SnGeTe2 [Pm], interstitial Ag by the study of a defect (r2SCAN+rVV10, against HSE06's band edges) → defect's formation energy in mid-gap, under the growth that favours it 1.33 eV, interstitial's formation energy in mid-gap, from its element 1.20 eV
Al2ZnGeN4 [I-42m, no. 121], Ag_i center by the study of a defect (r2SCAN, against HSE06's band edges) → defect's formation energy in mid-gap, under the growth that favours it 6.26 eV, mid-gap cost of interstitial Ag from its element 6.07 eV
Ga2Sc4O [I4/mmm, no. 139] by r2SCAN+rVV10 → density 4.34 g/cm³, energy above competing phases 43 meV/atom, cohesive energy 5.05 eV/atom, states at Fermi level 0.22 per eV per atom
Tl2SiSe3 [P-1, no. 2], neutral V_Se center by r²SCAN → change of the net moment by a vacancy 0.00 μB
Ga2TeS2 [I4_1md, no. 109] by r2SCAN+rVV10, without spin-orbit coupling, over all directions → electron effective mass 0.43 electron masses
antiperovskite Co3MgC [Pm-3m, no. 221] by r²SCAN → density 6.62 g/cm³, energy above competing phases 53 meV/atom, cohesive energy 4.65 eV/atom, states at Fermi level 0.38 per eV per atom
Fe2Co3Ga [P-3m1] by r²SCAN → formation energy -0.3 eV per atom
ordered Hg0.8Cd0.2Se [I-4m2, no. 119], face: (1 1 0) by r2SCAN+rVV10 → share of the equilibrium shape on {110} 0.0 %
N8O16Sb7AsF48 [Immm, no. 71] by HSE06 → calculated band gap with spin-orbit coupling 5.60 eV
Rh5Ta2Ge [P4/mmm, no. 123] by r²SCAN → volume 15 Å³ per atom
SnCd8Hg3S12 [P1, no. 1], gap: HSE06, wavelength: 589, thickness: 500 by r2SCAN with independent particles and HSE06's gap, where absorption reaches 1 per μm (remark: by direct transitions alone, 0.39 eV above the indirect gap) → photon energy at which absorption reaches 1 per μm 1.60 eV
Na4SiO4 [P-1, no. 2], neutral V_Si center by r2SCAN+rVV10 → change of the net moment by a vacancy 0.00 μB
Gd3InSi [Cmmm], (201) surface by r²SCAN → surface energy 1.1 J/m²
Al2Mg3Se6 [R-3m, no. 166] by r2SCAN+rVV10 → density 4.01 g/cm³, energy above competing phases 14 meV/atom, cohesive energy 3.90 eV/atom
MgSO3 [R-3, no. 148] by r²SCAN → magnetic moment 0.0 μB per atom
ReCd3O6 [P2_1/c, no. 14] by r²SCAN → density 8.26 g/cm³, energy above competing phases 24 meV/atom, cohesive energy 4.22 eV/atom
Y6Al3O2 [I4/mmm] by r2SCAN+rVV10 → shear modulus 31 GPa, Young's modulus 80 GPa
α-MnMoO4 [C2/m] by r2SCAN+U+rVV10 → calculated least direct gap 2.55 eV
(110)-oriented MnCo2Ge surface [Fm-3m, no. 225] by r²SCAN → adsorption energy of O by r2SCAN -0.84 eV
Al4Fe3 [I4/mmm, no. 139] by r²SCAN → volume 13 Å³ per atom
gamma-In2Se3 [P61], (10-10) surface by HSE06, as a correction to r2SCAN+rVV10 (remark: a learned potential puts a cut that couldn't be used 0.12 J/m² lower) → ionisation energy by HSE06 6.32 eV, electron affinity by HSE06 4.37 eV; vs measured: In2Se3 (α): electron affinity = 3.6 eV (nanostructure, 57 nm thick nanosheet)
Mg2AlO5B [Pbam, no. 55], treated as non-magnetic by r²SCAN → bulk modulus 174 GPa
(100)-oriented Ti2La2O7 surface [Cmc2_1, no. 36] by r²SCAN → adsorption energy of whole H2 in r2SCAN -0.12 eV
(110)-oriented Al2SiTe surface [I-42d, no. 122] by r2SCAN+rVV10 → semilocal electron affinity 3.92 eV, semilocal ionisation energy 5.15 eV
Mn3Se4O12 [P-1, no. 2] by r2SCAN+U+rVV10 (remark: the magnetic order is undecided) → magnetic moment 0.7 μB per atom
Ni2Cu3Ga8 [R-3m] by r²SCAN → mean energy of a set of vacancies 0.35 eV
Al11InSr8O24Se2 [P-4, no. 81] by HSE06 → formation energy -3.0 eV per atom
(112)-oriented Pd5HoSi surface [P4/mmm, no. 123] by r²SCAN → work function 4.4 eV
Y2Hf2N3 [C2/m] by r²SCAN → surface energy of the lowest termination of the easiest face at the N-rich limit 1.33 J/m², work function of the lowest termination of the easiest face at the N-rich limit 3.04 eV
(102)-oriented ordered Hf0.5Ti0.5Ge2 surface [Amm2, no. 38] by r²SCAN → surface energy 1.1 J/m²
Na2MgC2O6 [R-3, no. 148] by r²SCAN → formation energy -2.0 eV per atom
Pd5Se8 [P-1, no. 2] by r²SCAN → formation energy -0.3 eV per atom